Nb3ZrCN3(11-20) surface in #156, 7.6 Å thick; PBEsol; electron work function: 3.96 eV
Zn2AuTi, thin film exposing the (110) face, thickness ≈ 9 Å; HSE06; electron work function: 4.55 eV